First-principles data

1. GaScIn2O6 [R3]: LDA (remark: doubtful: it includes the strain energy of another functional's geometry) enthalpy of mixing ΔH_mix from the R3 end members GaIn3O6 and GaSc3O6 9.889 meV per atom